Calculations on polar orthorhombic (Pca21) Hf0.5Zr0.5O2 with Co on 9.38% of the cation sites and compensating vacancies on 4.69% of the O sites (stress-free, one quasi-random Zr15Hf14Co3O61 cell, uniform polarization reversal through the tetragonal structure) with r2SCAN+rVV10 (remark: not checked against measurements; the reversed state isn't stable) yield a barrier to reach the tetragonal phase of 8.4 meV per formula unit.

With HSE06 on r2SCAN+rVV10 geometries, we obtain for polar orthorhombic (Pca21) ZrO2 with Al on 6.25% of the cation sites and compensating vacancies on 1.56% of the O sites ((001) film at +1% biaxial strain, one quasi-random Zr30Al2O63 cell, uniform polarization reversal through the tetragonal structure) (remark: not checked against measurements; the tetragonal structure is distorted; the reversed state isn't stable) a barrier to reach the tetragonal phase of 12.2 meV per formula unit.

Calculations on Al–Ge co-doped polar o-phase ZrO2 (Pca2_1) with Al on 12.5% and Ge on 6.25% of cation sites, compensated by vacancies on 3.12% of O sites (stress-free, single Zr26Al4Ge2O62 special quasirandom structure, collective polarization reversal through the nonpolar tetragonal intermediate) with HSE06 on r2SCAN+rVV10 geometries (remark: not checked against measurements; the polar phase is strongly distorted; the tetragonal structure is distorted; the reversed state isn't stable) yield a barrier to reach the tetragonal phase of 18.7 meV per formula unit.